DFT results

crystal	space group	case	method	remark	engineering tensile strain at peak stress [%]
cubic Cu	Fm-3m	[100] tensile deformation with full transverse and shear relaxation	DFT (r2SCAN)	not checked against measurements; in r2SCAN an instability sets in before the peak	37.5
cubic TiN	Fm-3m	[211] tensile deformation with full transverse and shear relaxation	DFT (PBEsol)	not checked against measurements	16.2
cubic Nb	Im-3m	[100] tensile deformation with full transverse and shear relaxation	RPBE	not checked against measurements; in r2SCAN an instability sets in before the peak	17.5
cubic BAs	F-43m	[111] tensile deformation with full transverse and shear relaxation	RPBE	not checked against measurements	14.3
Al	Fm-3m	in tension along [100], other stresses relaxed	RPBE	not checked against measurements; in r2SCAN an instability sets in before the peak	35
monoclinic Ga<sub>2</sub>O<sub>3</sub>	C2/m	β-Ga₂O₃ prototype, setting b < c < a, β = 104°, tensile axis ∥ [010], other σ<sub>ij</sub> = 0	RPBE	not checked against measurements; in r2SCAN an instability sets in before the peak	15
CaF2	Fm-3m	fluorite-type structure, in tension along [100], other stresses relaxed	RPBE	not checked against measurements; in r2SCAN an instability sets in before the peak	50
GaN	P63mc	wurtzite structure, in tension along [10-10], other stresses relaxed	RPBE	not checked against measurements	16.5
hexagonal MoP	P-6m2	WC-type, uniaxial tension along [2-1-10], other stress components relaxed	RPBE	not checked against measurements	15
Ir	Fm-3m	in tension along [110], other stresses relaxed	RPBE	not checked against measurements; in r2SCAN an instability sets in before the peak	10
hexagonal C	P6<sub>3</sub>/mmc	layered graphitic form, fully relaxed tensile deformation in the [10-10] direction	rev-vdW-DF2	not checked against measurements	20
SiO2	P3121	α-quartz structure, in tension along [2-1-10], other stresses relaxed	DFT (PBEsol)	not checked against measurements; in r2SCAN an instability sets in before the peak; the crystal gives way abruptly	35.6
orthorhombic TiSi<sub>2</sub>	Fddd	C54-type structure, setting with b < a < c, [101] tensile loading, remaining stresses relaxed to zero	DFT (r2SCAN)	not checked against measurements	15.7
NiAl	Pm-3m	in tension along [110], other stresses relaxed	DFT (r2SCAN)	not checked against measurements; in r2SCAN an instability sets in before the peak	22.5
tetragonal MoSi<sub>2</sub>	I4/mmm	C11b structure, uniaxial tension along [100], all other stress components relaxed	RPBE	not checked against measurements; in r2SCAN an instability sets in before the peak	15
hexagonal AlN	P6<sub>3</sub>mc	wurtzite-type, stretched along [2-1-13] with transverse and shear stresses relaxed to zero	RPBE	not checked against measurements	22.5
TaAl3	I4/mmm	D022 structure, in tension along [001], other stresses relaxed	DFT (PBEsol)	not checked against measurements; in r2SCAN an instability sets in before the peak	25
cubic Al<sub>2</sub>Au	Fm-3m	cubic fluorite phase, [100] tensile loading, zero lateral and shear stresses	DFT (PBEsol)	not checked against measurements; in r2SCAN an instability sets in before the peak	35
cubic TiSrO<sub>3</sub>	Pm-3m	cubic perovskite structure, in tension along [110], other stresses relaxed	DFT (PBEsol)	not checked against measurements; in r2SCAN the structure is unstable, or nearly so, even before it's strained; earlier instabilities weren't tested	42.5
cubic Ta	Im-3m	[221] tensile deformation with full transverse and shear relaxation	DFT (r2SCAN)	not checked against measurements; in r2SCAN an instability sets in before the peak	30
cubic GaAs	F-43m	[210] tensile deformation with full transverse and shear relaxation	DFT (PBEsol)	not checked against measurements	21
cubic Si	Fd-3m	[100] tensile deformation with full transverse and shear relaxation	DFT (PBEsol)	not checked against measurements	25
tetragonal TiBaO<sub>3</sub>	P4mm	tetragonal perovskite structure, in tension along [110], other stresses relaxed	DFT (PBEsol)	not checked against measurements; in r2SCAN the structure is unstable, or nearly so, even before it's strained; another distortion may set in much earlier; earlier instabilities weren't tested	42.5
hexagonal Si<sub>3</sub>N<sub>4</sub>	P6<sub>3</sub>/m	structure type β-Si<sub>3</sub>N<sub>4</sub>, tensile axis ∥ [10-11], other σ<sub>ij</sub> = 0	RPBE	not checked against measurements	22.5